Q: What does HSE06 give for monoclinic Sr₂Ge₂As₃Cl₃ (Cm, monoclinic) (at the lattice parameters of Sr₂Sn₂As₃Cl₃)?
A: The computed direct band gap is 0.608 eV.

Task: estimate the PBE0@PBE result for monoclinic As₂SiWO₈ (Pm, monoclinic) (at the lattice parameters of Sb₂SiWO₈).
Answer: computed direct band gap 4.416 eV

Q: What does LDA give for rhombohedral LaSb₅O₁₂ (R3̄m, rhombohedral) (biaxially strained by +0.5% in the (0001) plane)?
A: The computed direct band gap is 3.095 eV.

Q: What does HSE06 give for a sheet of PbSe (+2% biaxial strain in its plane)?
A: The computed direct band gap is 1.819 eV.

Q: What does GW (G0W0 from PBE) give for cubic GaK₂BO₄ (F4̄3m, cubic)?
A: The computed direct band gap is 5.737 eV.

Q: What does HSEsol give for trigonal GaIn₂PAs₂ (P3m1, trigonal) (+2% strain applied along the [0001] axis)?
A: The computed direct band gap is 0.492 eV.

Q: What does LAK give for diopside (CaMgSi2O6) (C2/c)?
A: The computed direct band gap is 6.353 eV.

Task: estimate the GFN1-xTB (tight binding) result for orthorhombic ordered Ge₀.₂₅Si₀.₇₅ (Cmcm, orthorhombic) (+1.5% strain applied along the [001] axis).
Answer: computed direct band gap 0.295 eV